With r²SCAN, we obtain for the carbon–calcium complex (C<sub>O</sub>–Ca<sub>Al</sub>) in alpha-aluminum(III) oxide in R-3c, #167 (lowest formation energy configuration for each q) (remark: not checked against measurements) a relaxation volume (charge -1, Fermi level at the valence band top) of 17.7 Å³ and a relaxation volume (charge -1, Fermi level at the conduction band bottom) of 9.8 Å³.

Calculations on an O atom (bonded to 2 In and 1 Zn; 2.77 Å from the defect) at interstitial H (charge -1; as H on metal; nearest metals Zn at 2.0 Å, In at 2.0 Å, Zn at 2.0 Å, Zn at 2.3 Å and Zn at 3.1 Å) in amorphous InZnO_x (In/Zn = 2/1) with r²SCAN (remark: not checked against measurements; a learned potential made the glass; it may ionize in a larger cell; usually not the lowest form at this charge; without the cell's charged background, about 0.2 eV higher per unit of positive charge; with the core hole its sign may differ) yield an initial-state O 1s binding-energy shift (relative to its element's mean in the defect-free film) of -0.70 eV and an initial-state O 1s binding-energy shift (relative to the same atom without the defect) of -0.05 eV.